Q: What does r2SCAN give for triclinic Ag₃ScO₃ (space group P1̄)?
A: The density is 6.73 g/cm³.

Task: estimate the r2SCAN result for tetragonal MnFe₂Pd (space group P4mm).
Answer: density 8.45 g/cm³, energy above competing phases 128 meV/atom, cohesive energy 4.31 eV/atom and states at Fermi level 0.52 per eV per atom

Task: estimate the r2SCAN+rVV10 result for trigonal Al₂VSe₄ (space group P3̄m1).
Answer: density 4.28 g/cm³, energy above competing phases 5 meV/atom and cohesive energy 4.33 eV/atom

Q: What does r2SCAN+rVV10 give for tetragonal Sr₂Sb (space group I4/mmm)?
A: The bulk modulus is 31 GPa.

Q: What does r2SCAN give for trigonal Ti₆Fe₇Zn₅ (space group P3̄m1) (NM calculation)?
A: The density is 7.12 g/cm³, the cohesive energy is 3.78 eV/atom and the states at Fermi level is 1.39 per eV per atom.

Task: estimate the PBEsol result for rhombohedral Ti₅VCrBi (space group R3m).
Answer: magnetic moment 0.12 μB per atom

Task: estimate the r2SCAN result for monoclinic Cu₂IrO₅ (space group C2/c).
Answer: formation energy -0.72 eV per atom

Q: What does r2SCAN+DMFT at 600 K with a fixed double counting give for tetragonal VFe₄Si₂ (space group P4₂/mnm) (double counting: fixed, bands: r2scan, kelvin: 600)?
A: The magnetic ions' share of the states at the poorer edge of the gap by DMFT, taken as 0 if there is no gap or a wide band sets it is 0.00 %.